Calculated properties

rVV10 predicts that an atomically thin sheet of ScOBr [Pmmn] (N = 2 layers) has an orientationally averaged effective hole mass (harmonic average) of 1.129 m_0.
rSCAN gives Li4ZnN2 [R-3m] an orientationally averaged effective hole mass (harmonic average) of 1.226 m_0.
DFT (r2SCAN) gives Ba3Be3As2PH3 [R3] (remark: doubtful: two programs disagree under PBEsol) an orientationally averaged effective hole mass (harmonic average) of 1.218 m_0.
DFT (PBEsol) predicts that Li2TlAsSe2S2 [Fmm2] has an orientationally averaged effective hole mass (harmonic average) of 0.444 m_0, a Hill shear modulus of 12.70 GPa, a Hill-averaged Young's modulus of 33.01 GPa, a maximum zone-centre vibrational frequency of the computational cell of 389.2 cm⁻¹, an energy of mixing ΔE_mix (reference states: Li2TlAsS4 and Li2TlAsSe4, both in space group I-42m) of 1.981 meV/atom and a Poisson's ratio ν_H in the Hill approximation of 0.299.
DFT (r2SCAN) gives NaAgPbSe2 [P2/c] an orientationally averaged effective hole mass (harmonic average) of 0.576 m_0.
r2SCAN+D3(BJ)-ATM gives Y2SnTe4 [C2/m] an orientationally averaged effective hole mass (harmonic average) of 0.619 m_0.
BLYP predicts that SrTcO3 [C2/m] has an orientationally averaged effective hole mass (harmonic average) of 2.211 m_0.
DFT (r2SCAN) gives BaAlInPo4 [I222] an orientationally averaged effective hole mass (harmonic average) of 0.241 m_0, a Hill shear modulus of 12.79 GPa, a Hill-averaged Young's modulus of 32.02 GPa, an energy of mixing ΔE_mix (reference states: BaAl2Po4 and BaIn2Po4, both in space group I422) of 2.829 meV/atom, a Poisson's ratio ν_H in the Hill approximation of 0.252 and a polycrystalline longitudinal elastic wave velocity v_l of 2.407 km s⁻¹.